{"compound": "InTi2N", "space_group": "P63/mmc, No. 194", "system": "As_{In}, 12.5% As-doped", "method": "r2SCAN meta-GGA", "N(E) within ~0.4 eV of EF [states/eV per atom]": 0.532}
{"compound": "Al2Au3", "space_group": "R-3m, No. 166", "method": "SOGGA", "N(E) within ~0.4 eV of EF [states/eV per atom]": 0.334}
{"compound": "Zn7Ir5Sr", "space_group": "C2, No. 5", "system": "Ga_{Zn} (next to 4 Ir and 6 Zn), on 1 of 14 sublattice sites", "method": "rev-vdW-DF2", "N(E) within ~0.4 eV of EF [states/eV per atom]": 0.564}
{"compound": "Au3AgTi2", "space_group": "Imma, No. 74", "method": "DFT (PBEsol)", "N(E) within ~0.4 eV of EF [states/eV per atom]": 0.494}
{"compound": "Ca3Sr2Ba", "space_group": "P4/mmm, No. 123", "system": "Y_{Sr}, on 1 of 8 sublattice sites", "method": "rev-vdW-DF2", "N(E) within ~0.4 eV of EF [states/eV per atom]": 1.491}
{"compound": "Al5Mo", "space_group": "P6322, No. 182", "system": "Mg_{Al} (site 3 of 3), on 1 of 40 sublattice sites", "method": "r2SCAN meta-GGA", "N(E) within ~0.4 eV of EF [states/eV per atom]": 0.188}
{"compound": "UPTe", "space_group": "I4/mmm, No. 139", "method": "rVV10", "N(E) within ~0.4 eV of EF [states/eV per atom]": 1.785, "electron spin polarization in an energy window around EF [%]": 64.71, "largest local magnetic moment (spin contribution) [μB]": 1.415, "lab value": "ordered moment = 1.4 μB (UGeTe type, for U)"}
{"compound": "Hf5Ti2C7", "space_group": "P-1", "system": "Zr substituting for Hf (site 3 of 3), 1 in 10", "method": "BLYP", "N(E) within ~0.4 eV of EF [states/eV per atom]": 0.154}
{"compound": "Ga3In3N3PAs2", "space_group": "P1, No. 1", "method": "HSE06 hybrid DFT", "N(E) within ~0.4 eV of EF [states/eV per atom]": 0.099}
{"compound": "Ir2BaB2", "space_group": "I4/mmm, No. 139", "system": "neutral C_{i}, 25 atoms per supercell", "method": "BLYP", "N(E) within ~0.4 eV of EF [states/eV per atom]": 0.318}
{"compound": "Rh3W", "space_group": "P63/mmc, No. 194", "system": "Sr_{Rh}, 16.7% Sr-doped", "method": "r2SCAN meta-GGA", "N(E) within ~0.4 eV of EF [states/eV per atom]": 0.648}
{"compound": "Al2Cu4Ti3", "space_group": "P-3m1, No. 164", "system": "Cd_{Al}, on 1 of 8 sublattice sites", "method": "r2SCAN meta-GGA", "N(E) within ~0.4 eV of EF [states/eV per atom]": 0.434, "electron spin polarization in an energy window around EF [%]": 2.12, "total spin moment per cell [μB]": 7.344, "largest local magnetic moment (spin contribution) [μB]": 0.843}
{"compound": "ZnCa2SrN", "space_group": "Pmmm, No. 47", "system": "Na_{Sr}, on 1 of 6 sublattice sites", "method": "HSE06 hybrid DFT", "N(E) within ~0.4 eV of EF [states/eV per atom]": 0.525}
{"compound": "ScZrIrAg", "space_group": "F-43m", "system": "neutral Ir vacancy, 32-atom cell", "method": "optB88-vdW", "N(E) within ~0.4 eV of EF [states/eV per atom]": 0.832}
{"compound": "TaZrSe2Te2", "space_group": "P-3m1, No. 164", "system": "Nb_{Ta}, 14.3% Nb-doped", "method": "optB88-vdW", "remark": "doubtful: the cells may differ in a second way, such as a distortion that only some of them made, so their differences needn't come from the stated change", "N(E) within ~0.4 eV of EF [states/eV per atom]": 0.416}
{"compound": "Mo3NbTa4", "space_group": "Pmmm, No. 47", "system": "neutral V_{Nb}, 32 atoms per supercell", "method": "HSE12", "N(E) within ~0.4 eV of EF [states/eV per atom]": 0.740}
{"compound": "Ni9SiSb2", "space_group": "P4/mmm", "system": "neutral Ni-on-Sb antisite, 48-atom cell", "method": "r²SCAN-L", "N(E) within ~0.4 eV of EF [states/eV per atom]": 0.815, "electron spin polarization in an energy window around EF [%]": -5.93, "total spin moment per cell [μB]": 0.787, "largest local magnetic moment (spin contribution) [μB]": 0.559}
{"compound": "SnAlPt5", "space_group": "P4/mmm, No. 123", "system": "neutral Sn_{Pt} (11-fold site), 28 atoms per supercell", "method": "r2SCAN meta-GGA", "N(E) within ~0.4 eV of EF [states/eV per atom]": 0.244}
{"compound": "Sn2Au3Yb2", "space_group": "C2/m, No. 12", "system": "neutral V_{Yb} (next to 7 Au, 6 Sn and 1 Yb), 42 atoms per supercell", "method": "DFT (PBEsol)", "remark": "doubtful: the average over energy may be far from the value at the Fermi level itself, and can even change the other way", "N(E) within ~0.4 eV of EF [states/eV per atom]": 3.754}
{"compound": "VNb3Ta4", "space_group": "P4/mmm, No. 123", "system": "neutral Vac_{Nb} (14-fold site), 32 atoms per supercell", "method": "optB88-vdW", "N(E) within ~0.4 eV of EF [states/eV per atom]": 1.404}
{"compound": "PbZn2Y2", "space_group": "P4/mbm, No. 127", "method": "vdW-DF3-opt2", "N(E) within ~0.4 eV of EF [states/eV per atom]": 0.599}
{"compound": "Al2Cu3Ni3", "space_group": "R3m, No. 160", "system": "Pt_{Cu} (next to 4 Al, 1 Cu and 3 Ni), on 1 of 12 sublattice sites", "method": "rMS-RPBEl", "N(E) within ~0.4 eV of EF [states/eV per atom]": 0.541}
{"compound": "Ni3PdLaB", "space_group": "P6/mmm, No. 191", "system": "neutral Pd_{La} (18-fold site), 36 atoms per supercell", "method": "DFT (PBEsol)", "N(E) within ~0.4 eV of EF [states/eV per atom]": 0.428}
{"compound": "Zr3Hf3C2N4", "space_group": "P3m1, No. 156", "system": "neutral V_{Zr} (site 3 of 3), 36 atoms per supercell", "method": "HSE06 hybrid DFT", "N(E) within ~0.4 eV of EF [states/eV per atom]": 0.195}
{"compound": "Cr12IrRh3", "space_group": "Fm-3", "method": "revTPSS", "N(E) within ~0.4 eV of EF [states/eV per atom]": 1.414}
{"compound": "Sn2AuNi5", "space_group": "Ama2, No. 40", "system": "neutral Sn_{Au}, 48 atoms per supercell", "method": "r2SCAN meta-GGA", "N(E) within ~0.4 eV of EF [states/eV per atom]": 0.630}
{"compound": "NiRu3Zr2Si2Ge", "space_group": "Amm2, No. 38", "method": "r2SCAN meta-GGA", "N(E) within ~0.4 eV of EF [states/eV per atom]": 0.568, "G_VRH [GPa]": 71.73, "Young's modulus (Voigt–Reuss–Hill average) [GPa]": 192.1, "VRH Poisson's ratio": 0.339, "longitudinal sound speed in the polycrystalline material [km s⁻¹]": 5.986, "isotropic aggregate VS [km s⁻¹]": 2.954}
{"compound": "ScY3O", "space_group": "Pm-3m, No. 221", "method": "r2SCAN meta-GGA", "N(E) within ~0.4 eV of EF [states/eV per atom]": 1.156}
{"compound": "SnNiPdZr", "space_group": "F-43m, No. 216", "method": "HSE06 hybrid DFT", "N(E) within ~0.4 eV of EF [states/eV per atom]": 0.328}
{"compound": "VCaRbI6", "space_group": "P312, No. 149", "method": "DFT (PBEsol)", "N(E) within ~0.4 eV of EF [states/eV per atom]": 0.456, "electron spin polarization in an energy window around EF [%]": 99.44, "largest local magnetic moment (spin contribution) [μB]": 1.944}
{"compound": "C15 Cr2Nb", "system": "Ir_{Cr}, on 1 of 16 sublattice sites", "method": "HSE06 hybrid DFT", "N(E) within ~0.4 eV of EF [states/eV per atom]": 0.782}
{"compound": "Rh3BaB2", "space_group": "P6/mmm, No. 191", "system": "Au_{Rh}, on 1 of 18 sublattice sites", "method": "HSE06 hybrid DFT", "N(E) within ~0.4 eV of EF [states/eV per atom]": 0.239}